DFT results

Task: estimate the PBEsol result for RbCs3O4 (space group C2).
Answer: static dielectric constant 9

Task: estimate the PBEsol result for LaAu5 (space group P4/mmm).
Answer: elastic constant C33 182.1 GPa, elastic constant C44 34.65 GPa, Drude plasma energy (mean over directions) 4.818 eV, Drude plasma energy (in the basal plane) 4.715 eV, Drude plasma energy (along c) 5.017 eV and resistivity times mean free path, ρλ (mean over directions) 15.79 10⁻¹⁶ Ω m²

Task: estimate the PBEsol result for Zn4MgS4Se (space group R3m) (+3% biaxial strain in the (0001) plane, other dimensions held).
Answer: lowest optical phonon at the zone centre (negative if imaginary) 42.89 cm⁻¹, mean electronic relative permittivity 5.939, long-wavelength refractive index (mean over directions) 2.437 and birefringence (extraordinary less ordinary index) -0.056

Task: estimate the PBEsol result for Au5Pd3Pt4 (space group Cm).
Answer: formation energy 0.0 eV per atom

Q: What does r²SCAN give for Ba4As (space group Pm-3m)?
A: The formation energy is -0.6 eV per atom.

Task: estimate the MACE-MPA-0 (machine-learned potential) result for VCuAgSO3 (space group P1).
Answer: lowest optical phonon at the zone centre (negative if imaginary) 42.00 cm⁻¹

Q: What does AM05 give for CaNaRb2F6 (space group Fm-3m) (at 12 GPa)?
A: The lowest optical phonon at the zone centre (negative if imaginary) is -85.53 cm⁻¹.

Task: estimate the r²SCAN result for InHgAt4 (space group I-4) (remark: without LO-TO splitting).
Answer: highest zone-center phonon frequency 110 cm⁻¹

Q: What does PBEsol give for Mg4Rb2KCsP4 (space group I4mm) (+1% biaxial strain in the (100) plane)?
A: The volume is 27 Å³ per atom.

Task: estimate the PBEsol+D3(BJ) result for LiNaKAs (space group R3m).
Answer: calculated band gap 0.0 eV

Q: What does r²SCAN give for Ge2C (space group Imm2)?
A: The density is 5.797 g/cm³, the mean distance to the nearest neighbour is 2.065 Å, the lattice constant a is 3.469 Å, the lattice constant b is 10.48 Å, the lattice constant c is 4.957 Å and the mean distance from the C site to its 4 nearest neighbours is 2.042 Å.

Task: estimate the PET-OMAD-S (machine-learned potential) result for Mg5SSe4 (space group Immm) (at 6 GPa).
Answer: volume 18 Å³ per atom

When Ga0.5In0.5As (alloy, F-43m) is measured, the band gap is 0.72 eV (polycrystal, 300 K, direct, n = 5e16 to 2.5e18 cm-3, photoconductivity).
Task: estimate the PBEsol result for GaInAs2 (space group R-3m).
Answer: calculated band gap 0.0 eV

Task: estimate the PBEsol result for Al5P3AsSb (space group R3m) (remark: without LO-TO splitting).
Answer: highest zone-center phonon frequency 443 cm⁻¹

Task: estimate the PBEsol result for PdPtMg2 (space group P4/mmm).
Answer: volume 15 Å³ per atom

Task: estimate the HSE06 result for aluminum niobate (space group P2/c).
Answer: calculated band gap 4.7 eV